First-principles data

Compound	Space group	Theory	ε′(633 nm)	Imaginary part of the dielectric function at 633 nm
Nd2Zn17	R-3m	r2SCAN	2.6	30